PBEsol ΔSCF on r²SCAN+rVV10 geometries run on AlN(0001), with three F for every four top Al atoms, C atom (in C2H6Al; bonded to 3 H and Al) of reacted AlMe2Cl (split into C2H6Al (on Al and F) and Cl (on Al)), coverage 1.00 per nm² (remark: not checked against measurements; the slab has an unscreened polarization field; other products may be lower) finished: C 1s core-level shift (CLS) referenced to C coordinated by 3 H and Al in the free AlMe2Cl molecule = -0.19 eV
r²SCAN ΔSCF on r²SCAN+rVV10 geometries run on bare CoSi₂(111) slab whose topmost trilayer is Si–Co–Si, C atom (bonded to 3 H and C; one of 6 alike) of intact adsorbed SiH2(NHtBu)2, surface concentration Γ = 0.91 nm⁻² (remark: not checked against measurements; at best metastable, as a reacted form is lower) finished: core-level C 1s binding-energy shift (relative to C bonded to 3 H and C in gaseous SiH2(NHtBu)2, after adding the adsorbate-free surface's work function) = -0.38 eV, initial-state part of the C 1s shift (relative to C bonded to 3 H and C in gaseous SiH2(NHtBu)2, after adding the adsorbate-free surface's work function) = 1.36 eV, final-state (screening) part of the C 1s shift (relative to C bonded to 3 H and C in gaseous SiH2(NHtBu)2, after adding the adsorbate-free surface's work function) = -1.74 eV
HSE06 ΔSCF on r²SCAN+rVV10 geometries run on α-Al₂O₃ (0001) (hydroxylated, bridging OH: 15.3 nm⁻²), C atom (in C3H8AlO2; bonded to H, O and 2 C) of the adsorbed product of the step O-AlMe(OiPr)* + H2O → O-Al(OH)(OiPr)* + CH4 (earlier: AlMe2(OiPr) monomer binds at O-H and loses Me as CH4), surface concentration Γ = 0.73 nm⁻² (remark: not checked against measurements; the product may have lower forms) finished: ΔE_B(C 1s) relative to C bound to H, O and 2 C in the free Me2Al(OiPr) molecule = -1.39 eV
HSE06 ΔSCF on r²SCAN+rVV10 geometries run on dried amorphous SiO2, with strained, exposed Si and 1.4 free OH per nm², C atom (in C2H6N; bonded to 3 H and N; one of 2 alike) of reacted ZrCp(NMe2)3 (split into C9H17N2Zr (on O) and C2H6N (on Si)), coverage 0.69 per nm² (remark: not checked against measurements; one small patch, and a learned potential made the glass; the surface is metastable, as it has a lower form; other products may be lower) finished: C 1s core-level shift relative to C bonded to 3 H and N in gas-phase ZrCp(NMe2)3 = 0.34 eV
PBEsol ΔSCF on r²SCAN+rVV10 geometries run on clean RuAl(110), C atom (in CH3Ga; bonded to 3 H and Ga) of reacted GaMe3 (split into CH3Ga (on Ru), CH3 (on Ru) and CH3 (on Al and Ru)), surface concentration Γ = 1.00 nm⁻² (remark: not checked against measurements; other products may be lower) finished: C 1s binding energy shift with respect to C bound to 3 H and one Ga in gaseous trimethylgallium after addition of the adsorbate-free substrate's work function = -0.96 eV
HSE06 ΔSCF on r²SCAN+rVV10 geometries run on bare a-InGaZnO₄ surface, C atom (bonded to 3 H and Si; one of 2 alike) of intact adsorbed SiMe2(NMe2)2, surface concentration Γ = 0.86 nm⁻² (remark: not checked against measurements; one small patch, and a learned potential made the glass) finished: change in C 1s binding energy from that of C bonded to one Si and 3 H in bis(dimethylamino)dimethylsilane vapour = 1.24 eV
PBEsol ΔSCF on r²SCAN+rVV10 geometries run on hydroxylated monoclinic ZrO2(-111), with 4.5 bridging OH per nm², C atom (in C6H18N3Zr; bonded to 3 H and N; one of 6 alike) of the adsorbed product of the step O-H* + Zr(NMe2)4 → O-Zr(NMe2)3* + HNMe2, coverage 0.75 per nm² (remark: not checked against measurements; the product may have lower forms) finished: change in C 1s binding energy from that of C bonded to 3 H and N in tetrakis(dimethylamino)zirconium vapour = -0.91 eV
RPBE ΔSCF on r²SCAN+rVV10 geometries run on bare Ru(0001), C atom (bonded to H and 2 C, and to Ru of the surface; one of 3 alike) of intact adsorbed benzene, coverage 0.99 per nm² (remark: not checked against measurements) finished: core-level C 1s binding-energy shift (relative to C bonded to H and 2 C in gaseous C6H6, after adding the adsorbate-free surface's work function) = -1.13 eV
r²SCAN ΔSCF on r²SCAN+rVV10 geometries run on clean monoclinic HfO₂(1̄11) slab, C atom (bonded to H, O and 2 C) of intact adsorbed iPrOH, surface concentration Γ = 0.76 nm⁻² (remark: not checked against measurements) finished: core-level C 1s binding-energy shift (relative to C bonded to H, O and 2 C in gaseous iPrOH) = -0.34 eV, initial-state part of the C 1s shift (relative to C bonded to H, O and 2 C in gaseous iPrOH) = 0.97 eV, final-state (screening) part of the C 1s shift (relative to C bonded to H, O and 2 C in gaseous iPrOH) = -1.31 eV
r²SCAN ΔSCF on r²SCAN+rVV10 geometries run on (2×2)-O_fcc/Ir(111) at θ_O = 0.25, C atom (in C9H15Pt; bonded to 3 C and Pt) of the adsorbed product of the step Pt(MeCp)Me3 → C9H15Pt* + H* (Pt(MeCp)Me3 dissociates at a C-H bond of the ring's methyl), surface concentration Γ = 0.98 nm⁻² (remark: not checked against measurements; the product may have lower forms) finished: core-level C 1s binding-energy shift (relative to C bonded to 3 C and Pt in gaseous Pt(MeCp)Me3, after adding the adsorbate-free surface's work function) = -0.29 eV, initial-state part of the C 1s shift (relative to C bonded to 3 C and Pt in gaseous Pt(MeCp)Me3, after adding the adsorbate-free surface's work function) = 1.84 eV, final-state (screening) part of the C 1s shift (relative to C bonded to 3 C and Pt in gaseous Pt(MeCp)Me3, after adding the adsorbate-free surface's work function) = -2.13 eV
PBEsol ΔSCF on r²SCAN+rVV10 geometries run on clean NiSi(010) slab (Miller indices referred to the Pnma cell with b shortest), C atom (bonded to 2 F, and to 2 Si of the surface) of intact adsorbed CF2, surface concentration Γ = 0.89 nm⁻² (remark: not checked against measurements; the thin slab distorts; the surface is metastable, as it has a lower form; at best metastable, as a reacted form is lower; a bond of the surface opens) finished: C 1s binding energy shift relative to C bonded to 2 F in gas-phase CF₂, with the work function of the adsorbate-free surface added = -6.33 eV
r²SCAN ΔSCF on r²SCAN+rVV10 geometries run on Mo(110) slab with a p(2×1) array of O adatoms in threefold-coordinated hollows (½ monolayer), C atom (bonded to 3 H and C; one of 4 alike) of intact adsorbed SiH3(NiPr2), surface concentration Γ = 0.89 nm⁻² (remark: not checked against measurements; at best metastable, as a reacted form is lower; the hole is probably overscreened in this small cell) finished: C 1s XPS chemical shift vs. C bonded to 3 H and C in SiH₃(NiPr₂) vapor with the adsorbate-free substrate's work function added = -0.71 eV, final-state contribution ΔE_final to the C 1s BE shift from C bonded to 3 H and C in gaseous SiH₃(NiPr₂) (vacuum-referenced by adding the adsorbate-free surface's work function) = -1.49 eV
r²SCAN ΔSCF on r²SCAN+rVV10 geometries run on non-crystalline Si₃N₄ functionalized with NH₂ at 4.3 groups/nm² and NH at 4.3 groups/nm², C atom (in C6H10; bonded to 2 C, and to Si of the surface) of reacted 3-hexyne (inserted into a surface Si-N bond), surface concentration Γ = 0.86 nm⁻² (remark: not checked against measurements; one small patch, and a learned potential made the glass; the surface is metastable, as it has a lower form; other products may be lower) finished: core-level C 1s binding-energy shift (relative to C bonded to 2 C in gaseous hexyne) = -2.85 eV, initial-state part of the C 1s shift (relative to C bonded to 2 C in gaseous hexyne) = -0.98 eV, final-state (screening) part of the C 1s shift (relative to C bonded to 2 C in gaseous hexyne) = -1.87 eV
r²SCAN ΔSCF on r²SCAN+rVV10 geometries run on Si(100)-(2×1), with one H on each dimer atom, C atom (in C5H6F3O2; bonded to 2 C and O) of reacted trifluoroacetylacetone (enol) (turned into C5H6F3O2 (with H from the slab, on Si)), coverage 0.85 per nm² (remark: not checked against measurements; other products may be lower) finished: core-level C 1s binding-energy shift (relative to C bonded to O and 2 C in gaseous Htfac, 1.31, 1.38 and 1.48 Å from its heavy neighbours) = -2.50 eV, initial-state part of the C 1s shift (relative to C bonded to O and 2 C in gaseous Htfac, 1.31, 1.38 and 1.48 Å from its heavy neighbours) = -1.33 eV, final-state (screening) part of the C 1s shift (relative to C bonded to O and 2 C in gaseous Htfac, 1.31, 1.38 and 1.48 Å from its heavy neighbours) = -1.17 eV
HSE06 ΔSCF run on SiO2 on 3C-SiC(001), C atom (bonded to 4 Si at 1.85 to 1.89 Å; 1.8 Å into the 3C-SiC from the interface) in a stack (remark: atoms' shifts narrowly missed their lab check; one small model of the interface) finished: core-level C 1s binding-energy shift (relative to the mean line inside the 3C-SiC) = 0.00 eV
PBEsol ΔSCF on r²SCAN+rVV10 geometries run on bare Rh(111), C atom (in C2H5; bonded to 3 H and C; one of 2 alike) of reacted GaEt3 (split into C2H5Ga (on Rh) and 2 × C2H5 (on Rh)), coverage 1.01 per nm² (remark: not checked against measurements; other products may be lower) finished: C 1s core-electron binding energy shift (ΔCEBE) from C bonded to 3 H and C in an isolated GaEt3 molecule, with the adsorbate-free slab's work function added = -0.86 eV
PBEsol ΔSCF on r²SCAN+rVV10 geometries run on pristine W(110), C atom (bonded to 2 H, O and C) of intact adsorbed EtOH, surface concentration Γ = 0.88 nm⁻² (remark: not checked against measurements) finished: core-level C 1s binding-energy shift (relative to C bonded to 2 H, O and C in gaseous EtOH, after adding the adsorbate-free surface's work function) = -0.74 eV
RPBE ΔSCF on r²SCAN+rVV10 geometries run on pristine Cu(111), C atom (in CO; bonded to O, and to 3 Cu of the surface) of reacted COS (split into CO (on Cu) and S (on Cu)), surface concentration Γ = 1.14 nm⁻² (remark: not checked against measurements; other products may be lower) finished: binding-energy shift ΔE_b of the C 1s photoemission peak after adding the work function of the surface without adsorbates, taking C attached to O and S in gas-phase COS as zero = -4.85 eV